Calculated properties

Formula; Case; Functional; Remark; Tensile (+) or compressive (−) surface stress along the cell's 5.43 Å axis [N/m]; τ⊥ (surface stress normal to the 5.43 Å cell edge, tension positive) [N/m]; Shear surface stress abs(f12) (axis 1 along the 5.43 Å lattice vector) [N/m]
free-standing fluorite (Fm-3m) CeO₂(100) slab with 5 cation layers; clean surface; r²SCAN+rVV10; not checked against measurements; 1.32; 1.32; 0.00